Within r2SCAN+rVV10, Se_Pt× in 1T-PtSe₂ (27-atom cell, Pt-rich) (remark: doubtful: it includes the strain energy of another functional's geometry) is found to have a formation enthalpy of 2.7 eV.

Within HSE, the (101̄0) surface of CsIBr₂ (R3̄m) (14.8 Å film) is found to have an electron affinity (EA) of 3.6 eV.

Within r²SCAN, V_Pt× (next to 1 Ni, 8 Pt and 3 Zn) in Pt₆NiZn₂ (Fmmm) (27-atom cell) is found to have a mean outward NN displacement Δr around the defect of -0.045 angstrom and a largest displacement of a host atom of 0.074 angstrom.

The (010) surface of K₂Sn₃Te₅ (C2/m) (9.0 Å film) was studied in PET-MAD-S 1.6+D3(BJ) (machine-learned potential), where its surface energy per unit area equals 0.3 J/m².

Within HSE, Ga₂Al₂TeSe₅ (P1) is found to have a formation enthalpy of -0.8 eV atom⁻¹.

V_Zn× in ZnO (Pbca) (32-atom cell) was studied in r²SCAN, where its mean outward NN displacement Δr around the defect equals 0.240 angstrom and its largest displacement of a host atom equals 0.458 angstrom.

Pd₂Al (Pnma) was studied in MEAM (force field), where its V/N equals 14 Å^3/atom.

The (101̄0) surface of TaNbN₂ (P6̄2m) (10.3 Å film) was studied in r²SCAN, where its workfunction equals 4.4 eV.

Within HSE, the (110) surface of IrCo₂Ni₂Al₅ (P4mm) (4.1 Å film) is found to have a workfunction of 4.7 eV.

Within r²SCAN, Ti_Cr× in TiTaCr₄ (F4̄3m) (24-atom cell) is found to have a density of states within about 0.4 eV of the Fermi energy of 0.566 states/eV per atom.

Within r2SCAN+D3(BJ), the (100) surface of BaAl2Te4 (P4/nbm) (16.9 Å film) (remark: doubtful: it includes the strain energy of another functional's geometry) is found to have a surface energy per unit area of 0.3 J/m².

The (100) surface of Y₂IrGe (P2₁/m) (10.7 Å film) was studied in r²SCAN, where its average nearest-neighbor distance equals 2.745 angstrom, its extent of the slab's atomic coordinates along the surface normal equals 9.185 angstrom and its shortest interatomic contact equals 2.506 angstrom.

The (010) surface of Mg₂C₃ (C2/m) (11.6 Å film) was studied in GGA-PBEsol, where its electron affinity (EA) equals 2.6 eV.

An ultrathin sheet of LaH₂Cl (R3̄m) (2 layers) was studied in TASK, where its directionally averaged hole effective mass (harmonic mean) equals 0.352 m₀.

Within optB86b-vdW, Pd substituting for Si (site 2 of 2) in SiO2 (P21) (1 in 16) is found to have a net spin magnetic moment per cell of 2 μ_B and a largest local magnetic moment (spin contribution) of 0.791 μ_B.

Within r²SCAN, a neutral Ir-on-Ti antisite in Ti2Ir (I4/mmm) (27-atom cell) is found to have a density of states within about 0.4 eV of the Fermi energy of 0.556 states/eV per atom.

Within r²SCAN, Se substituting for V in scheelite-type ScVO4 (I41/a) (1 in 8) is found to have a net spin magnetic moment per cell of 1 μ_B and a largest local magnetic moment (spin contribution) of 0.750 μ_B.

Within DFT-LDA, Sc₃ZrN₄ (Cmmm) is found to have a density of states within about 0.4 eV of the Fermi energy of 0.161 states/eV per atom.

Within r²SCAN, the (100) surface of CaCu₂Zn₂ (I4/mmm) (6.2 Å film) is found to have a surface energy per unit area of 1.0 J/m².

An ultrathin sheet of HfTiS₄ (C2/m) (1 layer) was studied in rVV10, where its energy of cleavage equals 0.4 J/m².

Within DSH, B_Ge in thortveitite-type Sc₂Ge₂O₇ (1 in 6) is found to have a theoretical E_gap (HOMO-LUMO) of 4.302 eV, a net spin magnetic moment per cell of 1 μ_B and a largest local magnetic moment (spin contribution) of 0.593 μ_B.

Within r²SCAN, Pt₂Au₃ (R3̄m) is found to have a formation enthalpy of 0.0 eV atom⁻¹.

Within r²SCAN, the (110) surface of CrZn₄ (I4/m) (4.2 Å film) is found to have a workfunction of 4.1 eV.

I_Se in Be₂SeTe (I4̄2d) (1 in 16) was studied in HSE, where its theoretical maximum bandgap in the neighbourhood of the Fermi energy equals 2.774 eV and its theoretical E_gap (HOMO-LUMO) equals 0.000 eV.